Computed values

With r2SCAN, we obtain for a Ga atom (bonded to 4 O; 3.84 Å from the defect) at an O vacancy holding one H (charge -1; as H on metal; the missing O was bonded to 3 In and 1 Zn; nearest metals Zn at 1.6 Å, In at 2.0 Å, In at 2.3 Å, In at 2.5 Å and Ga at 3.6 Å) in amorphous InGaZnO4 (remark: not checked against measurements; a learned potential made the glass; metals trap two of the electrons, and in HSE06 such forms are almost never as stable as charge +1; without the cell's charged background, about 0.2 eV higher per unit of positive charge; with the core hole its sign may differ) an initial-state Ga 1s binding-energy shift (relative to its element's mean in the defect-free film) of 0.17 eV and an initial-state Ga 1s binding-energy shift (relative to the same atom without the defect) of 0.01 eV.